First-principles data

Task: estimate the GGA-PBEsol result for the yttrium nickel silicide YNiSi (space group P-6m2).
Answer: lowest optical phonon at the zone centre (negative if imaginary) 161.1 cm⁻¹

Task: estimate the HSE result for Ag4SnIn intermetallic (space group P4/mmm).
Answer: lowest optical phonon at the zone centre (negative if imaginary) 51.23 cm⁻¹

Task: estimate the HSE result for HfPdAgSn intermetallic (space group F-43m).
Answer: lowest optical phonon at the zone centre (negative if imaginary) 95.65 cm⁻¹

Q: What does PET-MAD-S 1.6 (machine-learned potential) give for ZnSrSi2N4 (space group I-4)?
A: The lowest optical phonon at the zone centre (negative if imaginary) is 139.4 cm⁻¹.

Q: What does PET-OMat-S (machine-learned potential) give for BaMnGe (space group P4/nmm) (-1% biaxial strain in the (100) plane)?
A: The lowest optical phonon at the zone centre (negative if imaginary) is 53.02 cm⁻¹.

Task: estimate the GGA-PBEsol result for the yttrium zirconium phosphide YZrP2 (space group R-3m).
Answer: lowest optical phonon at the zone centre (negative if imaginary) 148.8 cm⁻¹, resistivity from phonons at 300 K (in the basal plane) 20.40 μΩ cm, resistivity from phonons at 300 K (along c) 20.11 μΩ cm, electron-phonon coupling constant λ 0.385 and electrons' mean free path at 300 K 7.056 nm

Q: What does HISS give for Ca4Pt (space group Pm-3m)?
A: The lowest optical phonon at the zone centre (negative if imaginary) is 54.61 cm⁻¹.

Task: estimate the r²SCAN result for the francium palladium hydride Fr2PdH6 (space group Fm-3m) (at p = 3 GPa).
Answer: lowest optical phonon at the zone centre (negative if imaginary) 55.90 cm⁻¹, mean electronic relative permittivity 3.063, long-wavelength refractive index (mean over directions) 1.750 and birefringence (extraordinary less ordinary index) 0.000

Task: estimate the r²SCAN result for Ge3C (space group R-3m) (on the lattice of Si3C).
Answer: lowest optical phonon at the zone centre (negative if imaginary) 23.58 cm⁻¹

Task: estimate the HSE result for Ga2Ag2GeO6 (space group C2/m) (at p = 6 GPa).
Answer: lowest optical phonon at the zone centre (negative if imaginary) 53.14 cm⁻¹

Q: What does GGA-PBEsol give for the titanium zinc indium carbide Ti4ZnInC2 (space group P-6m2)?
A: The lowest optical phonon at the zone centre (negative if imaginary) is 71.78 cm⁻¹, the resistivity from phonons at 300 K (in the basal plane) is 19.88 μΩ cm, the resistivity from phonons at 300 K (along c) is 153.5 μΩ cm, the electron-phonon coupling constant λ is 0.467 and the electrons' mean free path at 300 K is 6.690 nm.

Task: estimate the GFN1-xTB (tight binding) result for the copper zinc bromide Cu2ZnBr4 (space group I-42m).
Answer: lowest optical phonon at the zone centre (negative if imaginary) 53.60 cm⁻¹